Simulation summary

harmonic transition-state theory on optB88-vdW//rev-vdW-DF2 run on NBN* → BN* + N* on Ru(0001) (remark: the same calculation in rev-vdW-DF2 missed its lab check on barriers) finished: log10 of the forward rate coefficient in s⁻¹ at 200 °C = 0.7, log10 of the forward rate coefficient in s⁻¹ at 300 °C = 2.9, log10 of the forward rate coefficient in s⁻¹ at 400 °C = 4.4, lg(k_rev/s⁻¹) at 300 °C, site-normalised, unit coverages = -0.5
rev-vdW-DF2//r2SCAN+rVV10 run on EtOH adsorbed on diamond(100)-(2×1), with one H on each dimer atom, coverage 0.99 per nm², intact (remark: not checked against measurements) finished: adsorption energy E_ads (negative = exothermic) = -0.24 eV
PBEsol on r2SCAN+rVV10 geometries run on anatase TiO2, (112) film at 0% biaxial strain, space group I41/amd, the ideal anatase cell's axes a ≤ b (remark: this method missed its lab check) finished: optical dielectric constant along the a axis = 6.88, ion-clamped dielectric constant along b = 6.88, c-axis electronic dielectric constant = 6.29
scalar-relativistic r2SCAN run on isolated neutral Sc–Pt diatomic system, different orbitals for different spins, lowest state found finished: ⟨S²⟩ at 1.3 Å = 0.76, ⟨S²⟩ at 1.4 Å = 0.75, ⟨S²⟩ at 1.5 Å = 0.75, ⟨S²⟩ at 1.6 Å = 0.75, ⟨S²⟩ at 1.8 Å = 0.75, ⟨S²⟩ at 2 Å = 0.76
ωB97M-V//ωB97X-D3(BJ) run on gaseous GaMe2Ph, name: dimethyl(phenyl)gallium finished: weight of C-centered 2p orbitals in the vertical-ionization hole orbital = 97 %, root-mean-square radius of the orbital emptied on vertical ionisation = 1.8 Å
RPBE on rescaled rev-vdW-DF2 geometries run on substitutional As at the Mo site 2.4 Å below the Si-terminated Mo3Si(110) surface (remark: the same calculation in rev-vdW-DF2 missed its lab check on pure metals) finished: energy change on replacing one molybdenum atom with arsenic drawn from gaseous AsH3 less 3/2 H2, the removed atom going to solid molybdenum = 1.52 eV, seg. energy (ref. like site at depth 4.1 Å, negative favors this site) = 0.10 eV
scalar-relativistic r2SCAN run on isolated neutral Li–Fe diatomic system, different orbitals for different spins, lowest state found finished: ⟨S²⟩ at 1.3 Å = 3.92, ⟨S²⟩ at 1.4 Å = 3.91, ⟨S²⟩ at 1.5 Å = 3.90, ⟨S²⟩ at 1.6 Å = 3.91, ⟨S²⟩ at 1.8 Å = 3.96, ⟨S²⟩ at 2 Å = 4.01
optB88-vdW//r2SCAN+rVV10 run on a-SiO2 with an OH site density of 4.1 sites/nm², reaction Ru(acac)2(CO)2 → Ru(acac)2(CO)* + CO (Ru(acac)2(CO)2 = bis(acetylacetonato)dicarbonylruthenium), surface cell area 1.45 nm² (remark: not checked against measurements; one patch of a glass that a learned potential made; the slab has a lower form) finished: ΔE_rxn (separated reactants → adsorbed products) = -0.11 eV, energy of the separated products relative to the separated reactants = 0.18 eV, energy required to desorb the gaseous product = 0.29 eV